Calculated properties

zinc-blende CdS, O(i) defect by HSE06 -> shortest O–S bond length, q = +1 1.56 Å, shortest O–S bond length, q = 0 1.62 Å
2H-WS2, O(i) defect by DD-RSH-CAM -> shortest O–S bond length, q = 0 1.45 Å